First-principles data

Crystal  Symmetry  Case  Theory  Remark  Electron affinity χ [eV]  lab value
ordered Hf₀.₅Zr₀.₅O₂  -  (001) film, about 7 Å thick ({100} on the underlying tetragonal axes)  GGA-PBEsol  -  2.28  -
3C-silicon carbide  F4̄3m  (110) surface, 10.8 Å film, hydrogen-capped  PBE+D3(BJ)  -  3.10  -
LiMnPO₄ (lithium manganese phosphate)  I4̄  (100) surface, 4.8 Å film  DFT-LDA  -  2.88  -
ordered BiSbTe₀.₅Se₂.₅  -  sheet  LAK  -  4.71  -
thortveitite-type In2Ge2O7  C2/m  (110) surface, 5.3 Å film  HSE  -  5.45  -
rhombohedral BiAlO₃  -  (112̄0) surface, 10.7 Å film  GGA-PBEsol  -  3.74  -
zinc blende boron phosphide  F4̄3m  (110) surface, 14.4 Å film  PBE+D3(BJ)  -  5.14  -
CsKSe  F4̄3m  (110) surface, 11.3 Å film  GGA-PBEsol  -  1.60  -
Cr₂F₃Cl₃  -  Co_Cr in a sheet, 25% Co  GGA-PBEsol  doubtful: the result may owe much to the strain of another method's geometry  5.92  -
GeSb2Se2Te2  R3m  sheet, 1 layer  DFT-LDA  doubtful  5.28  -
TlVO3  Pbcm  (010) surface, 5.5 Å film  AM05  -  3.76  -
NaCl (sodium chloride)  -  (110) film, about 8 Å thick, with Li for the outermost Na  LAK  -  2.06  -
CuPt-ordered GaP₀.₅As₀.₅  -  (112̄0) surface, 8.0 Å film  HSE06@PBE  -  3.87  -
Ba₂LaTaO₆  C2/m  (010) surface, 9.1 Å film  GGA-PBEsol  -  2.92  -
ordered Ge₀.₅Si₀.₅P  Cm  sheet, 1 layer  HSE06@PBE  -  3.65  -
CdO (cadmium oxide)  F4̄3m  (110) surface, 3.6 Å film  PBE+D3  -  4.48  -
chalcopyrite copper gallium diselenide  -  (110) surface, 4.0 Å film  rev-vdW-DF2  -  3.82  CuGaSe2 (I-42d): electron affinity 4 eV
Sc2O3  R-3c  (0001) surface, 9.4 Å film  GGA-PBEsol  -  3.97  -
ordered Sn₀.₂₅Ge₀.₇₅  R3m  (112̄0) surface, 6.4 Å film, hydrogen-capped  DFT-LDA  -  3.66  -
6H-cadmium iodide  P3̄m1  sheet, 1 layer  PBE+D3(BJ)  -  3.84  -
C  Fd-3m  (111) surface, 16.4 Å film, hydrogen-capped  rev-vdW-DF2  -  1.37  -
ordered PbTe₀.₅S₀.₅  P4/mmm  (110) surface, 9.4 Å film  GGA-PBEsol  -  4.16  -
InBNP  R3m  (112̄0) surface, 6.8 Å film  GGA-PBEsol  -  4.29  -
InGa₂As₃  P3m1  (112̄0) surface, 4.2 Å film  GGA-PBE  -  3.69  -
ordered HfSe₁.₅S₁.₅  Pm  sheet, 1 layer  r2SCAN+D3(BJ)  doubtful  5.49  -
wurtzite gallium arsenide  -  (101̄0) surface, 10.3 Å film  RPBE+D3  -  3.57  GaAs (F-43m): electron affinity 4.07 eV (300 K)
Ga₅NP₃As  Imm2  (100) surface, 3.8 Å film  optB88-vdW  -  4.63  -
CsAlBr₄ (cesium tetrabromoaluminate)  Pnma  (001) surface, 15.4 Å film  WC  -  2.53  -
Al2AsSb  R3m  (11-20) surface, 6.3 Å film  HSE06@PBE  -  4.73  -
InS  -  sheet  GGA-PBE  -  4.38  -
monoclinic gallium telluride  C2/m  sheet, 3 layers  PBE+D3(BJ)  -  3.72  -
BiSb3Se2Te4  Pm  sheet, 2 layers  PBE+D3(BJ)  -  4.39  -